Computed values

| compound | symmetry | system | functional | remark | result |
|---|---|---|---|---|---|
| SnAgPd2 | P4/mmm, No. 123 | - | r2SCAN+rVV10 | doubtful | mean carrier speed at the Fermi energy 7.078 10⁵ m/s |
| CdMg3Te4 | P-4m2, No. 115 | - | HSE | - | lattice constant a 4.596 angstrom; unit-cell parameter c 12.93 angstrom; ρ_calc 4.229 g/cc; mean NN distance 2.804 angstrom |
| Au2KCs3AsP | Pm, No. 6 | - | HSE | - | cell volume per atom 35.2 Å^3/atom |
| Cu5Ag | P4/mmm, No. 123 | -1.5% uniaxial strain along [110] | GGA-PBEsol | doubtful: the k-mesh, or the interpolation on it, may be too coarse; without LO-TO splitting | maximum zone-center phonon frequency (no LO-TO splitting) 250 cm-1 |